r2SCAN+rVV10 predicts that rock-salt cadmium(II) sulfide has a ΔEf of -0.7 eV/atom. Experiment gives CdS (hexagonal, P63mc) a formation enthalpy of -0.839 eV/atom. r2SCAN predicts that Na2ZnSn5 (No. 5) has a density of 5.16 g/cm^3 and a cohesive energy per atom of 2.66 eV/atom. r2SCAN gives a (001)-oriented ZrNbCuSi2As2 surface (No. 129) a work function φ of 5.1 eV. an optimally tuned hybrid (PBE-based) gives vanadia (No. 75) a theoretical difference between the minimum direct gap and the fundamental gap with the optimally tuned hybrid functional of 0.02 eV, a tuned fraction of short-range exact exchange of 17.8 % and a spread Ω of the Wannier function used in the optimal tuning of 1.11 Å². HSE06 gives Rb4Zn9Sb14 (P23) a magnetic moment per atom of 0.0 μB/atom. PBEsol predicts that SiB4As3 (I-42m) has an intrinsic (phonon-limited) resistivity along the easy transport direction at 300 K of 12.47 uOhm cm, a maximum-to-minimum directional resistivity ratio of 1.01, a phonon-limited electrical resistivity at 77 K from the Ziman formula of 0.84 uOhm cm, a phonon-limited TCR at 300 K of 0.553 % per K, an electron mean free time in the Drude model at 300 K of 16.4 fs and an unscreened plasma energy ħω_p calculated with the PBEsol functional of 4.88 eV. r2SCAN predicts that Ni3InGe2 (No. 191) has a density of 8.20 g/cm^3, a formation energy with respect to competing phases of -18 meV/atom, a cohesive energy per atom of 4.29 eV/atom and a DOS at the Fermi level of 0.27 per eV per atom. r2SCAN predicts that a (101)-oriented CaMnB4 surface (No. 55) has a work function φ of 3.7 eV.